{"compound": "the reaction Si3H8* → SiH3SiHSiH3* + H* on Si-terminated C54-TiSi2(111) precovered with 3.9 (Cp) per nm²", "system": "1.82 nm² cell", "method": "rev-vdW-DF2", "remark": "this method missed its lab check on clean surfaces' barriers; the layer has a lower arrangement that the search missed; the surface itself rearranges; the layer rearranges into a higher form than its reference, and a lower one may exist; the barrier may be too low, as DFT didn't follow the whole path; the clean surface was searched harder than the layer; it binds differently on the clean surface; the clean surface's cell may differ in width; the clean surface's value is doubtful", "transition-state energy relative to that on the clean surface, both referenced to the gas phase [eV]": 2.37}
{"compound": "dissociation of adsorbed CH3OH into adsorbed CH2OH and H on F-precovered Rh(111) (11.9 F atoms per nm²)", "system": "1.01 nm² cell", "method": "RPBE//rev-vdW-DF2", "remark": "the barrier may be too high, as the path starts above the reactants' lowest state; only an estimate, as no saddle converged; it binds differently on the clean surface", "transition-state energy relative to that on the clean surface, both referenced to the gas phase [eV]": 0.61}